DFT results

alpha-quartz silica, O-Zr pair (O(i)–Zr(Si)), spin-1 center in the +2 charge state, symmetry close to C1; DD-PBE0 on HSE06 geometries; summed spin population Σρ(O): 1.98 electrons; summed spin population Σρ(Si): 0.02 electrons; summed spin population Σρ(Zr): 0.00 electrons